First-principles data

CdB2TiO6 [#148]
functional: revPBE0
computed band gap Eg: 5.26 eV

LaYS2 [#123]
functional: HSE06
frequency of the lowest Γ-point optical mode (negative values denote imaginary frequencies): 93.34 1/cm